First-principles data

At the r2SCAN level, SrZr4C4O in P4/nmm shows a heat of formation of -1.3 eV atom⁻¹.